First-principles data

* Mn2CuZn (P4/mmm): SevenNet-0 (machine-learned potential) ΔEf 0.14 eV atom⁻¹